Calculated properties

| Compound | Case | Functional | Remark | Mean bulk-based ionization potential (IP) of the top and bottom surfaces [eV] |
|---|---|---|---|---|
| a free-standing (-111) film of 5 cation layers cut from monoclinic (P21/c) HfO2 | at +1.5% biaxial strain, bare | r²SCAN+rVV10 | the same calculation in HSE06 missed its lab check; the k-mesh can miss a band edge | 7.17 |
| a free-standing (010) film of 6 cation layers cut from polar orthorhombic (Pca21) ZrO2 | polar axis c, with 1 × (O added as a peroxide) on each face per 27 Å² cell | HSE06 on r²SCAN+rVV10 geometries | this method missed its lab check; the k-mesh can miss a band edge | 8.45 |